NaLi3Hg2O4 (space group C222) was studied in HSE06, where its calculated band-gap energy equals 4.14 eV.
barium carbide (space group Cmce) was studied in HSE06, where its calculated band-gap energy equals 2.93 eV.
ZnBeSi2N4 (space group I-4) was studied in DD-RSH-CAM with spin-orbit coupling, where its calculated band-gap energy equals 5.60 eV.
Fe2Nb4O13 (space group Cmmm) was studied in HSE06, where its calculated band-gap energy equals 1.75 eV.
Within r2SCAN, perovskite GaO3Y (space group Pnma) is found to have a calculated band-gap energy of 4.81 eV.
Within HSE06+D3, Sb2Se5Si (space group P-1) is found to have a calculated band-gap energy of 1.80 eV.
dihafnium silicide (space group I4/mcm) was studied in HSE06, where its calculated band-gap energy equals 0.00 eV.
potassium yttrium pyrophosphate (space group P21/c) was studied in HSE06, where its calculated band-gap energy equals 6.99 eV.
Within HSE06, As2Ba4Te (space group I-42d) is found to have a calculated band-gap energy of 1.76 eV.
molybdenum(III) oxide (space group Pbcn) was studied in r2SCANh, where its calculated band-gap energy equals 1.65 eV.
Within HSE06, Br6CCs7N (space group P1) is found to have a calculated band-gap energy of 5.85 eV.
CuMn4SbTe3 (space group Cm) was studied in r2SCAN+rVV10, where its calculated band-gap energy equals 0.84 eV.